Calculated properties

monoclinic MgHfO3 in C2/m was studied in PBEsol, where its nearest-neighbor distance averaged over Hf atoms equals 1.954 angstrom.